Calculated properties

Q: What does DFT-r2SCAN give for MgZnO2 (Pmc21) with 12.5% of the Zn sites occupied by Mo (2.6×10²¹ cm⁻³) (chemically ordered alloy, supercell of neutral dopants, lattice constants from undoped r2SCAN, m dopant site, SOC not included) (remark: not checked against measurements; the host is distorted throughout the cell; another form is close in energy, and other methods may prefer it; the valence band edge is ill-defined)?
A: The mean energy of the second-lowest majority-spin Mo d level in the conduction band above the valence band edge is 5.58 eV, the lower band edge of the next-to-lowest majority-spin Mo d level inside the conduction band, above E_V is 4.36 eV, the maximum energy of the second-lowest majority-spin Mo d level within the conduction band above the VBM is 7.60 eV, the electron occupancy of the next-to-lowest majority-spin Mo d level lying in the conduction band is 0.0 % and the fraction on the molybdenum atom of the second-lowest majority-spin Mo d level in the conduction band is 39 %.